First-principles data

Compound  Symmetry  Functional  Result
Rb2TiCl5F  I4mm  HSE  calculated energy gap 3.4 eV
Mg3Cu4  I4/mmm  r²SCAN  ε″ (interband, 3 eV) 6.3; ε″ (interband, 5 eV) 3.6